Ta₃W₆Mo (space group P2₁/m) by r²SCAN → mean Bader charge on tantalum atoms 0.73 e, mean Bader charge on tungsten atoms -0.38 e, mean Bader charge on molybdenum atoms 0.09 e
calcite-type YbBO₃ by r²SCAN → mean Bader charge on ytterbium atoms 2.25 e, mean Bader charge on boron atoms 2.42 e, mean Bader charge on oxygen atoms -1.55 e
PdRhO₂ delafossite by r²SCAN → mean Bader charge on palladium atoms 0.46 e, mean Bader charge on rhodium atoms 1.40 e, mean Bader charge on oxygen atoms -0.93 e
FeRhF₆ (space group P3̄1c) by r²SCAN+U → mean Bader charge on iron atoms 2.15 e, mean Bader charge on rhodium atoms 1.76 e, mean Bader charge on fluorine atoms -0.65 e